When the point defect $\mathrm{Mo_{Fe}}$ in ferrite (iron) (1 out of 32) is calculated with r2SCAN meta-GGA (remark: doubtful: it includes the strain energy of another functional's geometry), the substitution energy E$_{sub}$ is 0.42 eV.